r²SCAN gives Hf2Ge(21-31) (space group P-62m, No. 189) a γ_surf of 2.1 J m-2.

r²SCAN gives Pb15Tm8MgSb8O48(1-10) (space group P1, No. 1) a γ_surf of 0.8 J m-2.